the reaction Ti(N(CH3)2)2(NH3)Cl2* → Ti(N(CH3)2)2(NH3)Cl* + Cl* on N/Ti-terminated TiN(100); rev-vdW-DF2 (remark: this method puts whole depositions too far uphill); reaction energy with each species adsorbed separately 1.00 eV